First-principles data

compound; space group; system; method; remark; result
LiH2OCl; Cmcm; +1.5% biaxial strain in the (100) plane; WC; without LO-TO splitting; ω_max(Γ) 3242 cm⁻¹
Mo6Co7 μ phase; -; biaxial ε_∥ = +0.8%, (0001) plane; SevenNet-l3i5 (machine-learned potential); -; "strain energy 2.548 meV atom⁻¹; average in-plane stress (tensile positive) 3.961 GPa"